According to HISS, Hf replacing Al near the interface of an amorphous HfO2 layer on amorphous Al2O3 (z = 5.1 Å into a-Al2O3 (z = 0 at interface 1), bonding neighbors: 5 O) (remark: one site in one model; shallow levels aren't counted) has a charge state stable throughout the band gap of amorphous HfO2 of 1 e.